First-principles data

Crystal  System  Method  Remark  Isotropic ⁶⁷Zn hyperfine coupling constant [MHz]  Principal ⁶⁷Zn HFCC (smallest in magnitude) [MHz]  Intermediate-magnitude principal component of the zinc-67 hyperfine interaction [MHz]  ⁶⁷Zn hyperfine tensor eigenvalue of greatest magnitude [MHz]
amorphous Ga-Zn-O with Ga:Zn = 1:5  Zn atom (neighbours O at 1.95, 1.96 and 1.99 Å; nearest metal Zn at 2.86 Å; 1.92 Å from the defect) at an O vacancy (charge +1; the missing O was bonded to 1 Ga and 3 Zn; nearest metals Ga at 1.7 Å, Zn at 1.9 Å, Zn at 2.2 Å, Zn at 2.7 Å and Zn at 3.3 Å)  HSE06 on r2SCAN geometries  not checked against measurements; a learned potential made the glass; the structure isn't a minimum in HSE06; the isotropic part lacks core polarization; this form is never the stable one in HSE06  175  166  167  194
amorphous InGaZnO4 of low density (4.75 g/cm³)  Zn atom (neighbours O at 1.89, 2.02 and 2.11 Å; H at 1.75 Å; nearest metal Ga at 2.82 Å; 1.71 Å from the defect) at an O vacancy holding one H (charge 0; as H on metal; the missing O was bonded to 1 In, 1 Ga and 1 Zn; nearest metals Zn at 1.7 Å, Ga at 1.9 Å, In at 2.8 Å, Ga at 3.2 Å and Zn at 3.7 Å)  LAK on r2SCAN geometries  not checked against measurements; a learned potential made the glass; it may ionize in a larger cell; the isotropic part lacks core polarization; this form is never the stable one in HSE06  63.8  60.0  60.9  70.7
amorphous Ga-Zn-O with Ga:Zn = 1:2  Zn atom (neighbours O at 1.91, 1.93, 2.05 and 2.08 Å; nearest metal Zn at 2.92 Å; 4.96 Å from the defect) at an O vacancy holding one H (charge 0; as H on metal; the missing O was bonded to 2 Ga and 2 Zn; nearest metals Ga at 1.8 Å, Zn at 2.6 Å, Zn at 2.8 Å, Zn at 3.3 Å and Ga at 3.4 Å)  HSE06 on r2SCAN geometries  not checked against measurements; a learned potential made the glass; the isotropic part lacks core polarization; this form is never the stable one in HSE06  -7.7  -7.1  -7.7  -8.1
amorphous Ga-Zn-O with Ga:Zn = 2:1  Zn atom (neighbours O at 1.91, 1.93, 2.02 and 2.04 Å; nearest metal Ga at 3.05 Å; 4.2 Å from the defect) at an O vacancy holding one H (charge 0; as H on metal; the missing O was bonded to 3 Ga; nearest metals Ga at 1.5 Å, Ga at 2.0 Å, Ga at 2.7 Å, Zn at 2.8 Å and Zn at 3.4 Å)  LAK on r2SCAN geometries  not checked against measurements; a learned potential made the glass; the isotropic part lacks core polarization; this form is never the stable one in HSE06  17.3  16.6  16.7  18.7
In-Ga-Zn oxide (amorphous, 1:1:2 metal atomic ratio)  Zn atom (neighbours O at 1.90, 1.91 and 2.01 Å; nearest metal Ga at 2.84 Å; 1.97 Å from the defect) at an O vacancy (charge +1; the missing O was bonded to 1 Ga and 2 Zn; nearest metals Ga at 1.8 Å, Zn at 2.0 Å, Zn at 2.4 Å, Zn at 3.5 Å and Zn at 3.7 Å)  LAK on r2SCAN geometries  not checked against measurements; a learned potential made the glass; the isotropic part lacks core polarization; this form is never the stable one in HSE06  63.2  52.7  60.1  76.8
amorphous In-Ga-Zn oxide (In:Ga:Zn = 2:3:1)  Zn atom (neighbours O at 1.99, 2.01, 2.03 and 2.18 Å; nearest metal Ga at 3.15 Å; 2.03 Å from the defect) at an O vacancy (charge +1; the missing O was bonded to 2 Ga and 1 Zn; nearest metals Ga at 1.8 Å, Zn at 2.0 Å, In at 2.5 Å, Ga at 3.0 Å and Zn at 3.2 Å)  r2SCAN meta-GGA  not checked against measurements; a learned potential made the glass; it may ionize in a larger cell; the isotropic part lacks core polarization; this form is never the stable one in HSE06  71.6  67.8  69.2  77.8
amorphous In-Zn oxide (In:Zn = 1:5)  Zn atom (neighbours O at 1.91, 1.99, 2.04 and 2.18 Å; H at 1.73 Å; nearest metal Zn at 2.84 Å; 1.73 Å from the defect) at interstitial H (charge 0; as H on metal; nearest metals Zn at 1.7 Å, Zn at 1.8 Å, Zn at 2.9 Å, Zn at 3.2 Å and Zn at 3.2 Å)  r2SCAN meta-GGA  a learned potential made the glass; the isotropic part lacks core polarization; this form is never the stable one in HSE06  -23.9  -8.4  -25.9  -37.5
In-Ga-Zn oxide (amorphous, 1:3:6 metal atomic ratio)  Zn atom (neighbours O at 1.93, 1.95, 2.03, 2.27 and 2.37 Å; nearest metal Zn at 2.99 Å; 3.49 Å from the defect) at an O vacancy (charge +1; the missing O was bonded to 1 In, 1 Ga and 2 Zn; nearest metals Ga at 1.8 Å, In at 2.0 Å, Zn at 2.1 Å, Zn at 2.1 Å and Zn at 3.5 Å)  LAK on r2SCAN geometries  not checked against measurements; a learned potential made the glass; the isotropic part lacks core polarization; this form is never the stable one in HSE06  14.7  13.8  14.1  16.1
amorphous In-Zn-O with In:Zn = 1:2  Zn atom (neighbours O at 1.98, 2.02, 2.03 and 2.26 Å; H at 1.71 Å; nearest metal Zn at 3.05 Å; 1.71 Å from the defect) at an O vacancy holding two H (charge +1; as two H on metals; the missing O was bonded to 1 In and 3 Zn; nearest metals Zn at 1.7 Å, In at 1.9 Å, Zn at 2.2 Å, Zn at 2.7 Å and In at 3.2 Å)  r2SCAN meta-GGA  a learned potential made the glass; the isotropic part lacks core polarization; this form is never the stable one in HSE06  -11.1  -0.3  -13.9  -19.2
In-Ga-Zn oxide (amorphous, 1:1:4 metal atomic ratio)  Zn atom (neighbours O at 1.95, 1.98, 2.08 and 2.18 Å; H at 1.73 Å; nearest metal Zn at 3.06 Å; 1.73 Å from the defect) at interstitial H (charge 0; as H on metal; nearest metals Zn at 1.7 Å, Zn at 2.0 Å, Zn at 3.0 Å, Zn at 3.2 Å and In at 3.3 Å)  HSE06 on r2SCAN geometries  a learned potential made the glass; the structure isn't a minimum in HSE06; the isotropic part lacks core polarization; this form is never the stable one in HSE06  -70.9  -51.2  -71.3  -90.0
amorphous In-Ga-Zn oxide (In:Ga:Zn = 4:2:3)  Zn atom (neighbours O at 1.88, 1.99, 2.02 and 2.13 Å; nearest metal Zn at 2.79 Å; 4.58 Å from the defect) at an O vacancy (charge +1; the missing O was bonded to 2 In and 1 Zn; nearest metals In at 2.0 Å, Zn at 2.1 Å, In at 2.2 Å, Ga at 3.5 Å and In at 3.5 Å)  LAK on r2SCAN geometries  not checked against measurements; a learned potential made the glass; it may ionize in a larger cell; the isotropic part lacks core polarization; this form is never the stable one in HSE06  25.4  24.4  24.6  27.4
amorphous In-Ga-Zn oxide (In:Ga:Zn = 2:1:3)  Zn atom (neighbours O at 1.89, 1.95 and 1.99 Å; nearest metal In at 2.80 Å; 1.53 Å from the defect) at an O vacancy (charge +1; the missing O was bonded to 1 In and 2 Zn; nearest metals Zn at 1.5 Å, In at 2.0 Å, Zn at 2.6 Å, Zn at 3.3 Å and Zn at 3.4 Å)  LAK on r2SCAN geometries  not checked against measurements; a learned potential made the glass; it may ionize in a larger cell; the isotropic part lacks core polarization; this form is never the stable one in HSE06  63.9  54.8  59.6  77.2